With ωB97X-D3(BJ), we obtain for the protonolysis reaction Al(CH3)Cl2(g) + HCl(g) → AlCl3(g) + CH4(g) an entropy of activation at 298 K and 1 bar (singlet pathway, from separated reactants) of -147.5 J/(mol K) and a zero-point energy correction to the activation enthalpy from separated reactants (singlet pathway) of 0.9 kJ mol⁻¹.